Simulation summary

crystal, symmetry, system, theory, mean nearest-neighbor separation [Å], average of the 6 shortest interatomic distances from the In site [Å]
ZnIn2S4, I41/amd, in the ZnMn2S4 lattice, PBEsol, 2.185, 2.402